Computed values

Within HSE06 hybrid DFT, the (110) surface of Sc5Co4Ga in P4/mmm (4.4 Å film) (remark: doubtful) is found to have a work function Φ of 3.4 eV.

An O(i)^0 center in NiRhCaSi2 in I-4m2 (25 atoms per supercell, pure elements as reference) was studied in vdW-DF-cx (remark: doubtful: it includes the strain energy of another functional's geometry), where its formation energy equals -2.3 eV.

Within SOGGA, Ga6P5As in P31m is found to have a hole eff. mass (directional harmonic avg.) of 0.226 m0.

Sc5Si3(101) in I4/mcm (thickness t = 4.8 Å) was studied in r2SCAN+rVV10, where its work function Φ equals 3.4 eV.

Within MACE-MPA-0 (machine-learned potential), a La(i)^0 center in Cu3La4S4O4 in Fmm2 (30 atoms per supercell, pure elements as reference) is found to have a formation energy of -1.9 eV.

Within optPBE-vdW, CoRhCaP2(100) in I-4m2 (thickness t = 5.8 Å) is found to have a density of electronic states g(E) within roughly 0.2 eV on either side of the Fermi level of 0.531 states/eV per atom and a largest local magnetic moment (spin contribution) of 0.000 μ_B.

Within r2SCAN meta-GGA, In5Al2SiSb6 in P1 (close pair) is found to have a pair interaction energy (negative = attractive) of 0.163 eV.

A (11-20)-oriented film of FeCuSb (approximately 8 Å thick, with Au on the outermost Cu sites) was studied in r2SCAN meta-GGA, where its work function Φ equals 4.6 eV.

Within MACE-MPA-0 (machine-learned potential), a Li(Zn) center in Zn2HfY in P4/mmm (1 of 16 replaced) is found to have a substitution energy of 0.9 eV.

TiSc4Sb5(110) in I4/mmm (thickness t = 11.5 Å) was studied in WC, where its work function Φ equals 4.0 eV.

A Se(B) center in Rh5TiSc2B2 in P4/mbm (1 of 8 replaced) was studied in MS-B86bl, where its density of electronic states g(E) within roughly 0.4 eV on either side of the Fermi level equals 0.310 states/eV per atom.

Within DFT (PBEsol), Heusler SnCo2Ti(110) in Fm-3m (thickness t = 6.4 Å) is found to have a work function Φ of 4.4 eV.

Within r2SCAN meta-GGA, an Ag(Na)^0 center in Ag3NaS2 in Fd-3m (24 atoms per supercell, pure elements as reference) is found to have a formation energy of 2.2 eV.

A Pb(In) center (site 2 of 2) in ordered In0.75Al0.25As in R-3m (1 of 12 replaced) was studied in DFT-LDA (remark: doubtful: it includes the strain energy of another functional's geometry), where its substitution energy equals 0.3 eV.

Within TM, an I(Cl) center in potassium hexachloromanganate(II) (K4MnCl6) in Im-3m (1 of 18 replaced) (remark: doubtful: it includes the strain energy of another functional's geometry) is found to have a substitution energy of 0.8 eV.

Within HSE06 hybrid DFT, Rb2TeSe2 in Cmc21 is found to have a computed lowest direct bandgap of 1.594 eV.